| Formula | Space group | Case | Theory | Remark | Result |
|---|---|---|---|---|---|
| InPO4 | I41/amd | - | r2SCAN | - | phonon free energy at 50 K 88 meV atom⁻¹; phonon free energy at 100 K 87 meV atom⁻¹; phonon free energy at 200 K 79 meV atom⁻¹; phonon free energy at 298 K 65 meV atom⁻¹; phonon free energy at 600 K -9 meV atom⁻¹; phonon free energy at 1000 K -160 meV atom⁻¹ |
| CuAg2AsSe4 | I-4, No. 82 | - | r2SCAN+SOC | The undoped crystal's own electrons and holes change the coefficient by 10 μV/K or more up to 10¹⁹ per cm³ at 300 K, up to 10²⁰ at 600 K and up to 10²⁰ at 900 K, and the second set's often at heavier doping and lower temperature too. Those values, of which some even have their sign reversed, hang on the gap, and on giving electrons and holes the same relaxation time. r2SCAN can close a real gap. HSE06 gives these bands a gap of 0.41 eV | Seebeck coefficient α at 300 K without doping -50 μV/K; Seebeck coefficient α at 600 K without doping -24 μV/K; Seebeck coefficient α at 900 K without doping -1 μV/K |
| quadruple perovskite Fe4Cu3PrO12 | - | - | r2SCAN+U | - | gravimetric heat capacity at constant volume (298 K) 0.510 J/(g K) |
| Ga16Pt7Zr6 | Fm-3m, No. 225 | Pt 4f level, reference: platinum, in space group 225 | r2SCAN | - | binding energy relative to the Fermi level 72.74 eV; ΔBE 1.67 eV; initial-state contribution to the binding energy shift 0.98 eV; final-state screening contribution to the chemical shift 0.68 eV |